{"formula": "dissociative electron attachment to gas-phase MnO2F yielding F⁻ and MnO2", "xc": "ωB97M-V//ωB97X-D3(BJ)", "remark": "not checked against measurements; a ground state's spin is unsure", "minimum energy thermochemically required for the reaction at 0 K [eV]": 0.92}
{"formula": "gaseous VBr2⁻", "case": "quintet, anion of: vanadium dibromide", "xc": "ωB97M-V//ωB97X-D3(BJ)", "relative electronic energy of the triplet (quintet = 0) [eV]": 0.32}
{"formula": "reaction CH3C(CH2)C(CH3)CH3* → dmbd* + H* on Ru(10-15)", "case": "dmbd: 2,3-dimethylbutadiene", "xc": "r2SCAN+rVV10//rev-vdW-DF2", "remark": "not checked against measurements", "reaction energy at infinite separation of the adsorbed species [eV]": -0.64}
{"formula": "oxygen interstitial defect in a-Ga-Zn-O, Ga/Zn = 1/2", "case": "peroxo site, q = 0 geometry: d(O–Ga) = 1.89 Å, d(O–Zn) = 1.98 Å, d(O′–Zn) = 1.96 and 1.98 Å, EF = EC, vs. ½O2", "xc": "r²SCAN", "remark": "a learned potential made the glass; not checked against measurements, and a related check on crystals missed; one site in one model", "energy of formation for charge state 0 [eV]": 0.60, "energy of formation for charge state -2 [eV]": -1.69}
{"formula": "aqueous cleavage of the Ge-H bond of GeH(GeH3)2-H (a cluster model of germanium) by two HF", "case": "1 M pre-complexed etchant, +3 explicit H2O, direct reaction, no adduct formed", "xc": "r2SCAN-D4/SMD//B3LYP-D4", "remark": "this method missed its lab check; the change with temperature is unreliable; ωB97M-V's barriers for Ge and SiGe are far above those from measured etch rates", "log₁₀(k_TST/s⁻¹) per bond (80 °C, [preassociated etchant] = 1 M)": -7.1}
{"formula": "RuI(CO)3⁺ formation from gas-phase RuI2(CO)3 (e⁻ + RuI2(CO)3 → RuI(CO)3⁺ + I + 2e⁻)", "xc": "PBE0-D3(BJ)//ωB97X-D3(BJ)", "remark": "not checked against measurements", "minimum energy thermochemically required for the reaction at 0 K [eV]": 9.88}
{"formula": "phosphosilicate glass with one P to eight Si (modelled as Si32P4O74)", "case": "one H2O molecule, at one cell's bottleneck, in a ring of 8 Si and 8 O atoms, centred 1.46 Å from the nearest atom of the undisturbed glass, closest contact H to O 1.56 Å", "xc": "PBE0-D3(BJ) on r2SCAN+rVV10 geometries", "remark": "not checked against measurements; the glass is a bond-switching model; a lower path may be missing", "permeation barrier (highest point on the lowest-barrier path through the glass, relative to the free gas) [eV]": 0.27, "percolation barrier for diffusion through the glass, measured from the deepest site [eV]": 0.83}
{"formula": "HfO2(-111) (monoclinic, clean surface)", "case": "ordered monolayer of the phosphonic acid C10H6F17O3P (R-PO(OH)2 → RPO3H* + H*, R = 1H,1H,2H,2H-perfluorodecyl, H* on a surface anion), molecules packed at 3.44 per nm², 3 to a cell", "xc": "r2SCAN+rVV10 on rev-vdW-DF2 geometries", "remark": "not checked against measurements", "per-molecule reaction energy ΔEr (from the uncoated surface and gaseous reactant, ΔEr < 0 favorable) [eV]": -4.17}
{"formula": "amorphous Al2O3 surface bearing 7.2 OH groups per nm²", "case": "reaction O-H* + MoCl5 → O-MoCl4* + HCl at a full inhibitor layer of ethanethiol (bound by EtSH + OH* → C2H5S* + H2O; 4.5 per nm²), A = 1.11 nm², P = 10 Pa", "xc": "transition-state theory on r2SCAN+rVV10", "remark": "not checked against measurements; an unconfirmed saddle; one patch of a glass that a learned potential made; the slab has a lower form; with estimated vibrations", "log10(A / s⁻¹) for the reaction from the adsorbed state at 400 °C": 13.2, "log10 of the rate constant from the adsorbed state in s⁻¹ at 400 °C": -2.6}
{"formula": "reduced-density amorphous InGaZnO4 (ρ = 5.24 g cm⁻³)", "case": "Ga atom (bonded to 4 O; 3.40 Å from the defect) at interstitial H (charge +1; as a hydroxyl; nearest metals In at 2.4 Å, In at 2.6 Å, Ga at 2.9 Å, Ga at 3.0 Å and Zn at 3.2 Å)", "xc": "r²SCAN", "remark": "not checked against measurements; a learned potential made the glass; without the cell's charged background, about 0.2 eV higher per unit of positive charge; with the core hole its sign may differ", "initial-state Ga 1s core-level binding energy shift relative to the Ga average in the defect-free film [eV]": 0.41, "initial-state ΔBE(Ga 1s) vs. the same atom without the defect [eV]": -0.03}
{"formula": "amorphous In-Ga-Zn-O (In:Ga:Zn = 1:3:6)", "case": "Zn atom (neighbours O at 1.92, 1.93, 2.13 and 2.18 Å; nearest metal Zn at 2.86 Å; 2.14 Å from the defect) at an O vacancy (charge +1; the missing O was bonded to 1 Ga and 3 Zn; nearest metals Ga at 1.8 Å, Zn at 1.9 Å, Zn at 2.1 Å, Zn at 2.6 Å and Ga at 3.1 Å)", "xc": "HSE06 on r2SCAN geometries", "remark": "not checked against measurements; a learned potential made the glass; the isotropic part lacks core polarization; this form is never the stable one in HSE06", "zinc-67 isotropic hyperfine constant [MHz]": 35.5, "principal ⁶⁷Zn HFCC (smallest in magnitude) [MHz]": 33.5, "intermediate-magnitude principal value of the ⁶⁷Zn hyperfine tensor [MHz]": 33.7, "principal ⁶⁷Zn hyperfine coupling constant of largest magnitude [MHz]": 39.5}
{"formula": "Al-terminated θ-CuAl2(110) / about 10 Å of melt-quenched TaN / Al-terminated θ-CuAl2(110) junction", "case": "3 small samples computed, value for the lowest in energy, bottom layer written first and top layer last, close-packed atomic rows parallel", "xc": "PBEsol", "remark": "the same calculation in r2SCAN missed its lab check; a learned potential made the glass", "lowest unrelaxed work of separation among the cuts [J/m²]": 2.65, "relaxed separation work at the cut weakest under rigid separation [J/m²]": 2.48, "rigid work of separation (between the lower CuAl2 and the TaN) [J/m²]": 3.54, "rigid work of separation (between the TaN and the upper CuAl2) [J/m²]": 3.96}